Computed values

1. Ir8Ni3 [C2/m], (100) surface, 8.1 Å film: MS0 (remark: doubtful: it includes the strain energy of another functional's geometry) surface formation energy 3.44 J/m2
2. Cu$_{13}$Pt$_{2}$ [No. 2], (001) surface, 10.9 Å film: EAM (force field) surface formation energy 1.88 J/m2
3. BaCuAs [I41md], (110) surface, 6.2 Å film: DFT-r2SCAN surface formation energy 0.57 J/m2
4. HfFe6Sn6 [P6/mmm], (10-11) surface, 4.1 Å film: DFT-r2SCAN (remark: not the ground state) surface formation energy 1.01 J/m2
5. Sn$_{3}$AuBa [No. 107], (100) surface, 10.0 Å film: DFT-r2SCAN surface formation energy 0.48 J/m2
6. Mn3Ga2Al2 [C2/m], (100) surface, 8.1 Å film: SevenNet-l3i5 (machine-learned potential) surface formation energy 1.08 J/m2
7. Al$_{3}$GaAs$_{2}$Sb$_{2}$ [No. 156], (11-20) surface, 8.3 Å film: DFT-PBEsol surface formation energy 0.53 J/m2
8. SrGaN [P4/nmm], (100) surface, 3.8 Å film: DFT-r2SCAN surface formation energy 0.76 J/m2
9. CuRhScSi$_{2}$ [No. 119], (100) surface, 7.7 Å film: DFT-PBEsol surface formation energy 1.91 J/m2
10. AlHg$_{2}$AgSe$_{4}$ [No. 121], (100) surface, 12.0 Å film: PBEsol+D3 (remark: doubtful: it includes the strain energy of another functional's geometry) surface formation energy 0.57 J/m2
11. Ni$_{3}$V [No. 59], (100) surface, 4.0 Å film: r2SCAN+rVV10 surface formation energy 2.76 J/m2
12. Lu2Au2In [P4/mbm], (100) surface, 3.9 Å film: DFT-HSE06 (remark: doubtful: it includes the strain energy of another functional's geometry) surface formation energy 1.23 J/m2
13. Mn2Fe3Al4 [P-3m1], (10-10) surface, 14.1 Å film: DFT-PBEsol surface formation energy 2.43 J/m2
14. Ni3CuSn3 [Cm], (010) surface, 4.0 Å film: DFT-PBEsol surface formation energy 1.21 J/m2
15. ZnRb$_{2}$AsH [No. 11], (010) surface, 8.4 Å film: DFT-r2SCAN surface formation energy 0.45 J/m2
16. FeSeS [No. 14], (010) surface, 5.5 Å film: DFT-HSE06 surface formation energy 1.09 J/m2
17. SnNi$_{2}$Sb [No. 59], (001) surface, 13.5 Å film: DFT-r2SCAN surface formation energy 1.20 J/m2
18. Al$_{2}$PtIrMg$_{4}$ [No. 187], (11-20) surface, 6.5 Å film: DFT-r2SCAN surface formation energy 1.37 J/m2
19. NiAs-type scandium monotelluride, (11-20) surface, 18.2 Å film: DFT-r2SCAN surface formation energy 0.75 J/m2
20. Mg3Hf2 [R-3m], (11-20) surface, 6.3 Å film: MS0 (remark: doubtful: it includes the strain energy of another functional's geometry) surface formation energy 1.27 J/m2
21. Cd$_{3}$BeS$_{4}$ [No. 121], (100) surface, 11.2 Å film: r2SCAN+rVV10 surface formation energy 1.29 J/m2
22. TiZrN$_{2}$ [No. 164], (10-10) surface, 9.0 Å film: PET-MAD-S 1.6 (machine-learned potential) surface formation energy 2.69 J/m2
23. ZrNb2N [P4/nmm], (100) surface, 9.8 Å film: PET-MAD-S 1.6 (machine-learned potential) surface formation energy 2.56 J/m2
24. Sc4TiN4 [I4/m], (100) surface, 13.9 Å film: PET-OMat-S (machine-learned potential) surface formation energy 1.70 J/m2
25. Bi$_{2}$AsTe [No. 166], (10-10) surface, 7.8 Å film: PET-OMat-S (machine-learned potential) surface formation energy 0.28 J/m2
26. In$_{2}$Cu$_{3}$Pd$_{4}$ [No. 12], (010) surface, 8.1 Å film: PET-MAD-S 1.6 (machine-learned potential) surface formation energy 1.39 J/m2
27. Mo$_{5}$V$_{4}$ [No. 139], (100) surface, 9.1 Å film: DFT-PBEsol surface formation energy 3.62 J/m2
28. HfSbTe [No. 71], (100) surface, 9.6 Å film: DFT-r2SCAN surface formation energy 1.07 J/m2
29. LaVNiP2 [I-4m2], (100) surface, 3.8 Å film: r2SCAN+rVV10 (remark: doubtful: it includes the strain energy of another functional's geometry) surface formation energy 1.39 J/m2
30. BeCN$_{2}$ [No. 122], (110) surface, 5.4 Å film: DFT-r2SCAN surface formation energy 0.32 J/m2
31. MgZrPtPd [F-43m], (110) surface, 13.7 Å film: DFT-r2SCAN surface formation energy 1.43 J/m2
32. InCdAgS$_{3}$ [No. 8], (010) surface, 8.1 Å film: DFT-r2SCAN surface formation energy 0.41 J/m2